Computed values

rev-vdW-DF2 run on Hf(MeCp)(NH2) adsorbed on Hf/N-terminated HfN(100) (remark: the program warned about an electronic state) finished: shortest bond from adsorbate Hf to surface N = 2.11 Å, shortest bond from adsorbate Hf to surface Hf = 3.14 Å, shortest bond from adsorbate C to surface Hf = 2.78 Å, shortest bond from adsorbate N to surface Hf = 2.30 Å, longest Hf-C bond length within the adsorbate = 2.55 Å, longest C-C bond length within the adsorbate = 1.50 Å